Calculated properties

DFT-HSE06 run on nitrogen interstitial close to the SiO2/Si3N4 interface, 1.7 Å from interface 1 in a-SiO2, bonded to 3 Si for q = +1 and to 2 Si for q = -3 (remark: one site in one model; shallow levels aren't counted; includes a wider rearrangement of the stack; the defect moves or rebonds away from this site; its depth differs with its charge) finished: energetically favored charge state with the Fermi level at the top of the valence band of amorphous Si3N4 = 0.00 e, stable charge state at the CBM of amorphous Si3N4 = -3 e